Crystal  Functional  Remark  Result
N substituting for Se in free-standing monolayer 2H-WSe2  hybrid DFT (HSE06)  a lower bound, as the guest's own compounds aren't counted; not checked against measurements  defect formation energy in the neutral charge state, W-rich limit, N2 gas as the N reservoir 0.63 eV; defect formation energy in the neutral charge state, Se-rich limit, N2 gas as the N reservoir 1.60 eV
sulfur-doped penta-PdSe2 monolayer, sulfur on the selenium site, free-standing  hybrid DFT (HSE06)  a hybrid suits the metal reservoir poorly; a lower bound, as the guest's own compounds aren't counted; not checked against measurements  formation enthalpy of the neutral defect, ΔHf(q = 0), Se-rich, S chemical potential set by α-S 0.07 eV; formation enthalpy of the neutral defect, ΔHf(q = 0), Pd-rich, S chemical potential set by α-S -0.59 eV
Ti substituting for Hf in free-standing monolayer 1T-HfS2  r2SCAN+rVV10  a lower bound, as the guest's own compounds aren't counted; not checked against measurements  formation enthalpy of the neutral defect, ΔHf(q = 0), Hf-rich, Ti chemical potential set by hcp Ti 1.03 eV; formation enthalpy of the neutral defect, ΔHf(q = 0), S-rich, Ti chemical potential set by hcp Ti -4.17 eV
intralayer S interstitial in freestanding monolayer 2H-WS2 under 2% biaxial compressive strain  rev-vdW-DF2  the same atoms are lower as another defect; not checked against measurements  neutral formation energy referenced to α-S 7.61 eV; formation energy of the neutral defect under W-rich conditions 8.84 eV; formation energy of the neutral defect under S-rich conditions 7.61 eV
substitutional Zr at the N site in a freestanding β-ZrNCl monolayer  rev-vdW-DF2  depends on the cell's size; the same atoms are lower as another defect; not checked against measurements  formation energy when neutral (from hcp Zr and N2 gas) 7.41 eV
Sn_P in free-standing monolayer phosphorene  hybrid DFT (HSE06)  depends on the cell's size; not checked against measurements  formation energy when neutral (from α-Sn and black P) 1.17 eV; formation energy when neutral (with P from the monolayer itself and the rest from the elements) 1.18 eV
titanium adatom on free-standing single-layer 1T-ZrSe2  hybrid DFT (HSE06)  depends on the cell's size; not checked against measurements  neutral-defect formation energy with μ_Ti from hcp Ti 0.41 eV
Sn on Mo's site in free-standing monolayer 2H-MoSe2  r2SCAN+rVV10  a lower bound, as the guest's own compounds aren't counted; not checked against measurements  formation enthalpy of the neutral defect, ΔHf(q = 0), Mo-rich, Sn chemical potential set by α-Sn 4.31 eV; formation enthalpy of the neutral defect, ΔHf(q = 0), Se-rich, Sn chemical potential set by α-Sn 2.27 eV